Simulation summary

Compound & Symmetry & System & Functional & Remark & Result \\
\hline
NaGeP & P3m1 & neutral Ge-on-P antisite defect (GeP), 72-atom cell, μ$_i$ = μ$_i$(pure element) & r2SCAN & - & E$_{form}$ 1.3 eV \\
Ca3PBr3 & Pm-3m & - & r2SCAN & - & cell parameter a 5.865 Å \\
K$_3$PtH$_5$ & P4/mbm & Li substituting for Pt (LiPt), site fraction 1/4 & r2SCAN & - & cell parameter a 7.338 Å; unit-cell parameter c 5.820 Å; ⟨d$_{NN}$⟩ (dopant site, 4-fold coordination) 1.770 Å; relative change in volume per atom 1.479 % \\
Ca5MgS6 & C2/m & (010) surface, 17.7 Å film & HSE06 & - & VBM depth below vacuum 4.9 eV \\
Mg$_2$AgGaSe$_4$ & I-42m & - & HSE06 & - & formation energy -1.0 eV atom⁻¹ \\
Fe$_7$Ni$_3$ & - & (100)-oriented slab, t$_{film}$ ≈ 13 Å, surface ∥ parent {110}_cubic, outermost Fe → Mn & PBEsol+DMFT & - & maximum long-time d-shell magnetic moment in the paramagnetic phase 3.892 μ_B; largest instantaneous d-shell magnetic moment 3.984 μ_B \\
Ru2PtGa3 & Cmmm & (010) surface, 12.7 Å film & PBEsol & - & surface energy σ 1.9 J/m² \\
Mo$_3$IrPt$_2$ & P2/m & (100)-oriented surface, 9.7 Å thin film & r2SCAN+SOC & doubtful: it includes the strain energy of another functional's geometry & surface energy σ 2.5 J/m² \\
V$_8$Ga$_2$PbSi & I4/mmm & - & rSCAN & doubtful: it includes the strain energy of another functional's geometry & formation energy -0.1 eV atom⁻¹ \\
CoPt$_4$Ni$_3$Si$_4$ & Pm & neutral Si vacancy (VSi) (next to 2 Co, 4 Ni and 3 Pt), cell size N$_{atoms}$ = 24 & HISS & - & density of states within about 0.4 eV of the Fermi energy 0.290 states/eV per atom \\
nickel aluminate & I4$_1$/amd & C substituting for O (CO), site fraction 1/16 & PBEsol & - & energy of substitution 6.8 eV \\
NbSn & Cmcm & (001)-oriented surface, 17.7 Å thin film & HSE06 & doubtful: it includes the strain energy of another functional's geometry & surface energy σ 1.9 J/m² \\